Simulation summary

phonons at Γ and the response to a field (r2SCAN+rVV10) predicts that Li3P in P63/mmc, No. 194 has a static dielectric constant used in AMSET of 10.8 and a ħω_po of 50 meV.

DFT (r2SCAN) gives K2Ga2Sb2O7 in P-3m1 a calculated density of 4.04 g/cm³, a formation energy ΔE_cp relative to the most competing phases of -29 meV per atom and a cohesive energy of 4.34 eV per atom.

r2SCAN+rVV10 predicts that zinc-blende BP in F-43m has a total magnetic moment per atom of 0.00 μB/atom.

derived from AMSET without the carriers' screening of phonons (r2SCAN's bands fitted to HSE06's, with spin-orbit coupling), and from the phonons' Boltzmann equation (r2SCAN) gives ScNbNi2Ge2 in R3m, No. 160 a maximum p-type thermoelectric figure of merit at 600 K (κ_L scaled from 300 K) of 0.356.

r2SCAN+D4 gives Y3GeN2 in P63/mmc, No. 194 an enthalpy of formation of -1.58 eV per atom.

the bands' velocities (r2SCAN, with PBEsol's spin-orbit correction) predicts that Os2NbGa in Fm-3m, No. 225 has an unscreened plasma frequency (r2SCAN, spin-orbit corrected where applicable) of 1.72 eV.

the bands' velocities (r2SCAN, with PBEsol's spin-orbit correction) gives Ta4Nb4Re in C2/m, No. 12 (spin-orbit: if heavy) an unscreened plasma frequency (r2SCAN, spin-orbit corrected where applicable) of 4.63 eV.

r2SCAN+U predicts that NiTaO3 in P-1, No. 2 has a largest atomic magnetic moment of 1.65 μ_B, a magnetization of 0.00 T and an energy by which FM order is favored over the best competing order of -15 meV per magnetic atom.